First-principles data

According to r2SCAN+rVV10, a boron adatom on copper (100) (remark: not checked against measurements) has an adsorption energy from the free atom (negative if bound) of -5.558 eV.
At the GGA-PBEsol level, an oxygen adatom on rhodium (111) (remark: not checked against measurements) shows an adsorption energy from the free atom (negative if bound) of -5.620 eV.